Calculations on hexagonal diamond silicon with r²SCAN yield a K0 of 97 GPa. In experiments on Si (diamond, Fd-3m), the bulk modulus is 99 GPa.

With r²SCAN, we obtain for Li3SCl (R-3m) a heat of formation of -1.7 eV/atom.